Relaxed structures from a DFT study of interstitial O near the interface of orthorhombic Hf0.5Zr0.5O2(100) on amorphous SiO2

They can include metastable forms and reference structures, such as a clean host or a free molecule. Learned potentials proposed many of the starting structures, and made any amorphous part.

A periodic cell (Hf50O349Si74Zr50), relaxed in HSE06:
523
Lattice="11.3553 11.343 0 -11.2586 11.343 0 0 0 25.8547" pbc="T T T"
O -1.614 7.98 0.019
O -1.565 19.323 0.026
O -0.102 10.25 0.056
O -0.05 21.591 0.061
O 2.884 5.996 0.165
O -6.349 7.647 0.242
O 4.957 7.646 0.243
O -4.51 12.406 0.183
O 6.795 12.407 0.175
O 2.934 17.341 0.164
O 0.351 6.779 0.321
O -4.035 8.846 0.26
O 7.271 8.843 0.261
O -1.942 13.23 0.289
O 9.365 13.228 0.284
O 0.4 18.123 0.325
O -8.849 10.922 0.383
O 2.455 10.92 0.379
O -6.352 15.479 0.411
O 4.956 15.483 0.406
Zr -2.188 4.121 0.957
Hf 1.097 4.972 0.959
Zr -8.844 13.173 0.961
Zr 2.461 13.173 0.961
Zr -2.141 15.466 0.96
Hf 1.148 16.315 0.96
Hf -7.743 9.296 1.069
Hf 3.562 9.293 1.064
Zr -0.01 8.589 1.208
Zr 0.039 19.931 1.214
Zr 4.65 5.838 1.307
Zr -4.47 10.688 1.289
Zr 6.836 10.689 1.283
Zr 4.698 17.183 1.306
Hf -3.077 7.397 1.407
Hf -0.795 11.944 1.443
Hf 10.511 11.942 1.441
Hf -5.343 14.126 1.37
Hf 5.964 14.127 1.363
Hf -3.029 18.738 1.41
O -0.395 3.712 1.848
O -2.514 10.748 1.755
O 8.792 10.746 1.754
O -7.015 12.961 1.789
O 4.292 12.964 1.787
O -0.346 15.056 1.85
O -4.716 6.21 1.878
O 1.861 8.46 1.892
O -4.666 17.55 1.878
O 1.911 19.806 1.897
O 2.017 3.406 2.447
O -5.986 10.092 2.411
O 5.321 10.091 2.406
O -3.569 14.672 2.437
O 7.735 14.672 2.43
O 2.064 14.75 2.446
O 0.932 1.09 2.458
O 0.979 12.436 2.462
O -2.419 5.612 2.593
O -1.401 7.931 2.565
O -2.369 16.956 2.595
O -1.353 19.274 2.571
O 3.203 5.587 2.661
O -7.15 7.92 2.669
O 4.154 7.92 2.666
O -0.277 10.231 2.695
O 6.526 12.366 2.743
O 3.247 16.934 2.659
O -0.231 21.574 2.701
O -4.783 12.368 2.753
O 0.706 6.155 2.936
O 0.755 17.501 2.941
O -3.818 8.699 2.96
O 7.49 8.696 2.963
O -8.289 10.749 3.031
O 3.016 10.752 3.03
O -5.963 15.395 3.004
O 5.339 15.4 2.999
O -1.514 1.634 3.101
O -1.464 12.976 3.107
Zr 0.259 2.849 3.619
Zr 2.421 7.328 3.622
Zr -6.665 11.856 3.62
Zr 4.643 11.858 3.616
Zr 0.303 14.195 3.621
Zr 2.471 18.675 3.624
Zr -4.248 5.122 3.655
Zr -2.038 9.696 3.729
Zr 9.268 9.695 3.731
Zr -4.198 16.464 3.66
Hf 3.432 4.082 4.023
Hf -0.999 6.303 4.021
Hf -5.652 8.597 3.968
Hf 5.652 8.593 3.963
Hf -10.047 10.883 3.987
Hf 1.259 10.883 3.986
Hf -3.306 13.16 4.027
Hf 7.999 13.16 4.017
Hf 3.473 15.429 4.018
Hf -0.95 17.647 4.026
O -0.953 4.249 4.526
O -5.463 6.544 4.484
O 5.84 6.541 4.477
O 1.263 8.802 4.508
O -3.193 11.11 4.534
O 8.115 11.111 4.534
O -7.74 13.341 4.467
O 3.567 13.345 4.466
O -0.906 15.595 4.527
O 1.312 20.144 4.514
O 0.517 1.284 5.018
O 5.071 10.346 5.023
O -6.231 10.351 5.029
O 0.564 12.63 5.028
O 7.348 14.906 5.049
O 2.762 5.821 5.121
O -1.73 8.096 5.056
O -3.951 14.91 5.062
O 2.809 17.169 5.125
O -1.678 19.443 5.063
O 1.688 3.554 5.236
O -2.824 5.825 5.229
O 1.735 14.901 5.235
O -2.777 17.174 5.228
O -7.349 8.088 5.271
O 3.958 8.082 5.267
O -0.583 10.381 5.276
O -5.051 12.642 5.348
O 6.242 12.64 5.326
O -0.533 21.721 5.284
O 0.199 6.542 5.712
O -4.328 8.829 5.666
O 6.98 8.832 5.663
O -8.817 11.102 5.71
O 2.487 11.103 5.71
O 9.231 13.382 5.743
O -6.56 15.616 5.711
O 4.738 15.623 5.708
O 0.245 17.887 5.721
O -2.073 13.381 5.753
Zr -2.189 4.085 6.297
Zr 4.581 6.349 6.286
Zr 0.077 8.634 6.274
Zr -4.444 10.893 6.289
Zr 6.855 10.888 6.278
Zr -8.945 13.149 6.288
Zr 2.354 13.15 6.282
Zr -2.143 15.434 6.304
Zr 4.63 17.7 6.288
Zr 0.13 19.979 6.282
Hf -3.185 7.429 6.597
Hf -7.651 9.692 6.615
Hf 3.65 9.684 6.608
Hf -0.89 11.984 6.613
Hf 10.417 11.984 6.606
Hf 5.893 14.233 6.638
Hf -3.129 18.782 6.598
Hf 1.37 5.145 6.66
Hf -5.393 14.233 6.667
Hf 1.42 16.489 6.665
O -4.878 6.242 7.125
O 1.922 8.585 7.134
O -4.826 17.605 7.115
O 1.975 19.936 7.146
O -0.358 4.01 7.177
O -2.627 10.861 7.183
O 8.671 10.872 7.191
O -7.12 13.111 7.193
O 4.174 13.111 7.187
O -0.306 15.346 7.174
O 0.822 1.149 7.57
O -1.414 7.965 7.637
O 5.401 10.244 7.644
O 0.877 12.491 7.592
O -1.359 19.319 7.649
O 3.149 5.674 7.689
O -5.897 10.252 7.651
O -3.624 14.797 7.719
O 7.663 14.78 7.692
O 3.204 17.02 7.697
O -0.275 10.23 7.829
O -2.477 17.053 7.847
O -0.234 21.584 7.85
O 1.991 3.411 7.944
O -2.538 5.694 7.858
O -7.031 7.997 7.868
O 4.267 7.992 7.864
O 6.547 12.502 7.937
O 2.041 14.759 7.947
O -4.731 12.524 7.988
O 0.762 6.297 8.335
O -3.783 8.595 8.308
O 7.529 8.598 8.321
O 0.817 17.637 8.341
O -1.534 1.794 8.397
O -8.23 10.85 8.368
O 3.068 10.842 8.366
O -1.476 13.128 8.416
O -6.002 15.329 8.414
O 5.307 15.304 8.422
Zr -4.36 5.22 8.925
Zr 2.502 7.448 8.881
Zr -2.084 9.753 8.886
Zr 9.223 9.769 8.902
Zr -4.31 16.581 8.914
Zr 2.558 18.791 8.886
Zr 0.188 2.909 8.956
Zr -6.504 12.003 8.963
Zr 4.776 11.994 8.953
Zr 0.231 14.247 8.953
Hf -10.074 10.839 9.149
Hf 1.22 10.839 9.146
Hf -1.088 6.432 9.187
Hf 7.942 13.252 9.249
Hf -1.042 17.79 9.186
Hf -5.596 8.729 9.284
Hf 5.704 8.712 9.277
Hf 3.436 4.057 9.352
Hf -3.314 13.292 9.354
Hf 3.487 15.393 9.358
O -5.579 6.631 9.687
O 5.707 6.625 9.678
O 1.222 8.79 9.654
O 1.26 20.128 9.659
O -0.955 4.412 9.848
O -0.926 15.727 9.828
O 0.748 1.256 10.049
O -2.98 11.307 9.976
O 8.251 11.286 9.967
O -7.675 13.342 10.008
O 3.589 13.328 9.997
O 0.7 12.582 10.101
O -1.696 8.175 10.227
O -6.125 10.493 10.242
O 5.161 10.479 10.234
O -1.643 19.536 10.241
O 2.743 5.849 10.25
O 2.804 17.185 10.261
O -2.897 5.987 10.423
O -0.582 10.397 10.363
O 7.456 15.003 10.402
O -3.939 15.076 10.409
O -2.829 17.348 10.405
O -0.54 21.781 10.417
O -7.402 8.221 10.539
O 3.897 8.219 10.544
O 1.634 3.569 10.629
O -5.035 12.818 10.64
O 6.242 12.814 10.587
O 1.677 14.908 10.64
O -1.855 2.178 10.838
O 6.987 8.942 10.937
O -4.254 9 10.905
O 0.023 6.591 11.015
O -6.58 15.677 11.044
O 4.778 15.681 11.036
O 0.079 17.92 11.009
O -9.03 10.855 11.124
O 2.267 10.862 11.116
O -2.075 13.588 11.133
Zr 4.466 6.428 11.443
Zr 0.139 8.691 11.447
Zr 4.528 17.778 11.445
Zr 0.196 20.022 11.447
Zr -2.241 4.315 11.538
Zr -9.059 12.913 11.503
Zr 2.23 12.907 11.518
Zr -2.203 15.65 11.494
Zr 6.723 10.966 11.642
Zr -4.558 10.986 11.689
Hf -1.27 11.78 11.659
Hf 1.243 5.29 11.842
Hf -3.062 7.602 11.822
Hf 10.009 11.674 11.845
Hf -3.023 18.935 11.848
Hf 1.3 16.632 11.858
Hf -5.342 14.414 12.106
Hf 5.988 14.4 12.117
O 6.393 6.39 12.152
O -4.91 6.474 12.169
O 8.872 13.554 12.159
O 1.825 8.266 12.29
Hf -7.955 9.53 12.336
Hf 3.354 9.527 12.311
O 1.878 19.593 12.291
O -0.411 4.008 12.501
O -0.381 15.363 12.52
O 0.296 1.483 12.591
O 8.437 10.841 12.58
O -2.847 11.171 12.597
O 0.322 12.851 12.596
O 3.011 5.836 12.824
O 3.088 17.176 12.834
O -1.409 8.218 12.879
O -0.343 10.362 12.946
O -1.335 19.52 12.889
O -2.52 5.853 13.007
O -7.796 12.338 12.977
O 3.522 12.321 12.96
O -2.475 17.169 12.993
O -0.251 21.665 13.025
O -6.135 10.423 13.087
O 5.174 10.395 13.073
O -5.177 12.64 13.137
O 6.151 12.6 13.111
O -6.698 7.816 13.165
O 4.627 7.753 13.18
O -3.789 15.169 13.225
O 1.899 3.284 13.269
O 1.944 14.625 13.279
O 7.367 15.308 13.283
Si 0.289 2.871 13.399
Si 0.33 14.232 13.412
O -4.017 8.419 13.479
O 4.57 14.732 13.545
Si 6.11 7.239 13.572
Si -5.195 7.37 13.559
O 7.302 8.274 13.551
O -6.726 14.773 13.564
O 0.808 5.866 13.765
Si -6.465 11.878 13.785
Si 4.852 11.852 13.77
O 0.885 17.203 13.782
Si -0.968 9.308 14.022
Si -3.44 16.513 14.145
Si -0.906 20.576 14.058
Si -3.532 5.272 14.169
O -8.61 9.863 14.197
O 2.718 9.873 14.18
Si 2.281 6.139 14.315
Si 2.362 17.472 14.328
Si 3.168 3.521 14.378
Si 3.222 14.845 14.38
O -4.807 6.204 14.647
O -4.777 17.36 14.611
O 0.311 8.749 14.815
O -0.266 2.662 14.851
O -0.223 14.023 14.865
O 0.368 20.019 14.857
O -2.096 9.61 15.141
O 2.899 4.902 15.163
O 2.531 7.454 15.193
Si 1.881 8.943 15.179
O 9.218 9.574 15.153
O 2.977 16.229 15.167
O 2.616 18.784 15.211
Si 1.935 20.262 15.207
O -6.495 12.029 15.412
O 4.83 12.021 15.395
O -2.659 5.048 15.506
O -8.391 13.712 15.479
O 2.925 13.694 15.482
O -2.566 16.345 15.49
O -10.895 11.63 15.994
O 0.408 11.642 15.989
Si -0.238 1.765 16.193
Si -0.202 13.113 16.198
Si -7.157 13.183 16.372
Si 4.169 13.169 16.365
O -1.779 7.372 16.484
O -6.2 14.497 16.545
O 5.125 14.486 16.537
O -1.737 18.692 16.49
Si -2.084 8.96 16.64
O -1.754 12.925 16.6
O 9.565 12.921 16.594
Si -1.908 5.787 16.745
O 1.793 9.559 16.696
Si -1.858 17.106 16.743
Si -2.037 20.279 16.656
O 1.838 20.891 16.717
O -0.52 5.007 17.042
O -0.465 16.347 17.067
Si 0.56 10.5 17.153
Si 0.602 21.835 17.164
O 0.547 2.642 17.298
O 0.586 13.977 17.312
O -3.769 14.405 17.339
O 7.554 14.398 17.34
O 7.797 9.146 17.448
O -3.508 9.162 17.439
O -0.844 9.697 17.399
O -0.8 21.025 17.41
Si -5.227 14.918 17.764
Si 6.095 14.913 17.758
O -7.589 12.742 17.876
O 3.742 12.729 17.871
Si -2.563 13.501 17.868
Si 8.761 13.496 17.866
Si -0.224 3.812 18.11
O -2.666 5.573 18.14
Si -0.182 15.145 18.129
O -2.641 16.897 18.124
O -5.173 16.492 18.163
O 6.153 16.488 18.151
O -10.458 11.333 18.519
O 0.873 11.327 18.512
O -1.559 3.083 18.704
O -3.169 12.268 18.698
O 8.168 12.257 18.695
O -1.526 14.424 18.711
Si -4.225 8.916 18.902
Si 7.083 8.907 18.913
Si -3.974 5.807 19.018
Si -3.933 17.143 19.02
O -5.71 14.084 19.057
O 5.609 14.085 19.053
O -5.838 9.06 19.192
O 5.471 9.053 19.2
O 0.659 4.334 19.328
O -4.003 7.379 19.294
O 7.312 7.371 19.306
Si -7.018 13.186 19.346
Si 4.304 13.182 19.343
O 0.699 15.658 19.351
O 1.281 6.891 19.692
O 1.327 18.221 19.694
O -3.513 9.949 19.921
O 7.798 9.944 19.924
Si 0.325 10.936 19.982
Si -2.801 11.392 19.998
Si 8.509 11.386 20.006
Si 0.372 22.27 19.993
O 0.574 9.362 20.067
O -1.229 11.221 20.104
O -6.568 11.871 20.142
O 4.754 11.872 20.144
O 0.625 20.696 20.053
O 10.078 11.21 20.152
O -3.853 5.065 20.439
Si 1.162 5.427 20.372
O -8.214 8.693 20.416
O 3.093 8.702 20.423
O -7.973 13.996 20.39
O 3.344 13.994 20.383
O -3.805 16.396 20.437
Si 1.205 16.761 20.383
Si 1.556 8.221 20.576
Si -6.611 8.784 20.614
Si 4.696 8.784 20.622
Si 1.604 19.555 20.57
O 2.63 5.083 20.914
O 2.674 16.419 20.923
O -10.249 11.744 21.155
O 1.038 11.761 21.154
O -6.186 15.682 21.24
O 5.121 15.69 21.232
O -3.254 12.215 21.285
O 8.028 12.219 21.277
Si 3.556 3.891 21.435
O -6.096 7.444 21.365
O 5.207 7.441 21.37
Si 3.61 15.23 21.433
O 0.192 5.515 21.671
O -6.254 9.931 21.702
O 5.057 9.933 21.708
Si -6.574 11.501 21.722
Si 4.732 11.502 21.724
Si -4.681 15.944 21.713
Si 6.625 15.952 21.711
O 0.236 16.857 21.68
O 1.064 7.935 22.096
O 1.111 19.278 22.092
O -4.034 14.586 22.271
O 7.267 14.59 22.269
O -7.989 11.767 22.395
O 3.308 11.762 22.379
Si -4.012 12.991 22.442
Si 7.285 12.996 22.441
O -5.502 12.383 22.543
Si -9.563 11.973 22.582
Si 1.736 11.979 22.577
O 5.795 12.39 22.554
O -4.807 5.761 22.849
Si 0.459 6.616 22.836
O -4.754 17.1 22.848
Si 0.506 17.964 22.84
Si -5.831 7.017 22.907
Si 5.477 7.011 22.909
O 3.334 3.655 23.027
O 3.396 14.99 23.026
O 1.376 2.103 23.171
O 1.426 13.453 23.17
O 4.103 6.671 23.669
O -0.897 6.761 23.694
O -10.067 10.896 23.693
O 1.234 10.903 23.689
O 4.149 18.023 23.665
O -0.849 18.11 23.699
O -5.125 8.212 23.764
O 6.184 8.206 23.765
O -3.172 12.735 23.804
O 8.135 12.738 23.797
O 1.627 6.218 23.862
O 1.674 17.567 23.864
Si 2.485 2.835 24.142
Si 2.539 14.178 24.142
Si 2.839 6.937 24.676
Si 2.888 18.286 24.677
O -7.961 13.076 24.979
O 3.345 13.073 24.979
O 2.681 8.464 25.174
O 2.729 19.811 25.179
Si -1.107 6.44 25.285
Si -5.417 8.674 25.266
Si 5.89 8.671 25.265
Si -10.159 11.085 25.278
Si 1.145 11.088 25.275
Si -3.323 13.245 25.302
Si 7.985 13.245 25.296
Si -1.058 17.785 25.289
O 1.858 3.57 25.5
O -0.619 4.798 25.542
O 1.912 14.915 25.5
O -0.57 16.142 25.544
O -6.086 10.098 25.65
O 5.221 10.096 25.645
O -3.81 14.745 25.66
O 7.498 14.745 25.654
O 0.592 1.206 25.793
O -2.655 5.895 25.836
O 0.64 12.552 25.795
O -2.607 17.238 25.837
